| compound | space group | theory | result |
|---|---|---|---|
| Zr2Pt2InSb | No. 122 | r²SCAN shifted to the HSE06 gap | static refractive index n(0) 3.98; ε∞ 15.9; real refractive index (589 nm) 5.38; long-wavelength birefringence 0.009; Δn at 589 nm 0.235; photon energy hν at the 1 per micron onset of direct absorption 1.48 eV |
| Lu3CuO6 | No. 2 | r²SCAN shifted to the HSE06 gap | static refractive index n(0) 2.28; ε∞ 5.20; real refractive index (589 nm) 2.54; long-wavelength birefringence 0.456; Δn at 589 nm 0.694; photon energy hν at the 1 per micron onset of direct absorption 2.36 eV |
| RaBrCl | Pnma | r²SCAN+rVV10 shifted to the HSE06 gap | static refractive index n(0) 1.83; ε∞ 3.34; real refractive index (589 nm) 1.86; long-wavelength birefringence 0.007; Δn at 589 nm 0.008; Abbe's number 40 |
| C14H32N6 | P-1 | r²SCAN+rVV10 shifted to the HSE06 gap | static refractive index n(0) 1.64; ε∞ 2.70; real refractive index (589 nm) 1.66; long-wavelength birefringence 0.027; Δn at 589 nm 0.032; Abbe's number 52 |